Simulation summary

At the DFT-r2SCAN level, oxygen vacancy occupied by one hydrogen atom in low-density amorphous InGaZnO₄ (ρ = 5.24 g/cm³) (charge 0, with H bonded to Zn at 1.56 Å, Zn at 1.99 Å, and 2.50 Å from the nearest O) (remark: a learned potential made the glass) shows a Bader net charge on hydrogen of -0.37 e. According to DFT-r2SCAN, an H-occupied O vacancy in amorphous In-Ga oxide with In:Ga = 1:5 (charge 0, with H bonded to In at 1.80 Å, In at 2.33 Å, and 2.49 Å from the nearest O) (remark: a learned potential made the glass) has a Bader net charge on hydrogen of -0.39 e.